DFT results

the decomposition of surface-bound Ta(CH₃)Br₄ to surface-bound TaBr₄ and CH₃ on aluminum-terminated Al₃Ta(110) was studied in RPBE//rev-vdW-DF2, where its activation energy (E_a) relative to the adsorbed reactant state equals 0.37 eV.
Within ωB97M-V//ωB97X-D3(BJ), gaseous MoO2(NMe2)2 (name: bis(dimethylamido)dioxomolybdenum) (remark: not checked against measurements) is found to have a vertical IP of 8.26 eV, an ionization energy (adiabatic) of 7.96 eV, an AEA of 1.11 eV and a vertical electron detachment energy of the anion of 1.97 eV.